At the HSE06 hybrid DFT level, extra O atom at an interstitial site near the amorphous Al2O3/amorphous InGaZnO4 interface (host a-InGaZnO4, depth from interface 1: 0.5 Å, bonded neighbors: 1 O at q = +2, 2 Ga and 1 Zn at q = -2) (remark: one site in one model; includes a wider rearrangement of the stack; the defect moves or rebonds away from this site; not converged with the cell's size; this method missed its lab check) shows an ε(0/-2) − E_VBM, a-InGaZnO4 of 1.50 eV, a (0/-2) charge transition level below the CBM of amorphous InGaZnO4 of 1.12 eV, an ε(0/-2) − E_VBM, a-Al2O3 of 1.11 eV and a (0/-2) charge transition level below the CBM of amorphous Al2O3 of 4.33 eV.
According to HSE06 hybrid DFT, oxygen vacancy near the a-SiO2/a-InGaZnO4 interface (model 2) (d_int = 3.4 Å (in a-InGaZnO4, from interface #2)) (remark: one site in one model; the glass itself may hold the carrier; includes a wider rearrangement of the stack; a lower structure may be missing; this method missed its lab check) has an ε(+2/0) − E_VBM, a-InGaZnO4 of 2.25 eV.
At the TASK level, V_O defect in the interface region of a-HfO2 on a-InGaZnO4 (d_int = 1.0 Å (in a-InGaZnO4, from interface #1)) (remark: one site in one model; one charge is only metastable; includes a wider rearrangement of the stack; a lower structure may be missing; the same calculation in HSE06 missed its lab check) shows an ε(+2/+1) − E_VBM, a-InGaZnO4 of 3.79 eV.